ZnCdO2 (space group P-4m2), +1.5% uniaxial strain parallel to [100] by PBE -> volume per atom 14.5 Å^3/atom
Ni4PtPdFe2 (space group Pmm2) by EAM (force field) -> volume per atom 11.9 Å^3/atom